First-principles data

compound & case & theory & remark & binding energy E$_b$ of the germanium 3d5/2 level with respect to the vacuum level of the surface without adsorbates (calibrated to one measured line) [eV] & ΔBE(Ge 3d5/2) vs. the substrate peak [eV] & Ge 3d5/2 BE shift from the substrate line (initial-state part only) [eV] & final-state component of the Ge 3d5/2 CLS (referenced to the substrate line) [eV] \\
\hline
clean (100) surface of germanium with p(2×2) ordering of buckled dimers & surface Ge atom (bonded to 3 Ge, and to O of the adsorbate; 0.7 Å below the adsorbate-free surface's top heavy atom) beside intact adsorbed H2O, surface coverage 0.78 nm⁻² & r²SCAN ΔSCF on r²SCAN+rVV10 geometries & a 3p hole stands in for the 3d one & 34.29 & 0.49 & 0.41 & 0.08 \\